Simulation summary

1. ordered Mg0.2Zn0.8O (space group Imm2), neutral missing Zn atom (VZn) (site 2 of 2), supercell size: 30 atoms: PBEsol average outward relaxation of the first-neighbor shell around the defect 0.195 Å, largest host-atom relaxation distance 0.210 Å